Calculated properties

formula & space group & functional & result \\
\hline
Sc2AuS & #63 & DFT (r2SCAN) & ε2 at 3 eV excluding the intraband (Drude) term 6.0; ε2 at 5 eV excluding the intraband (Drude) term 6.0 \\
Nb12WAl3 & #47 & DFT (r2SCAN) & C_abs/V of a small sphere in water (400–700 nm) 12 μm²/μm³; C_abs/V of a small sphere in water (700–1350 nm) 3.4 μm²/μm³ \\